## rock-salt TiC (Fm-3m), +2% uniaxial strain along [111], other dimensions held
DFT-r2SCAN results
remark: without LO-TO splitting
top zone-centre optical mode: 504 cm^-1

## CdHgS2 (P-4m2)
optB88-vdW results
remark: without LO-TO splitting
top zone-centre optical mode: 279 cm^-1

## Ba2RuRhSn2 (P-4m2)
PET-MAD-S 1.6 (machine-learned potential) results
remark: without LO-TO splitting
top zone-centre optical mode: 192 cm^-1

## Ag1 B2 Li1 O4 (I-4, no. 82)
DFT-r2SCAN results
remark: without LO-TO splitting
top zone-centre optical mode: 957 cm^-1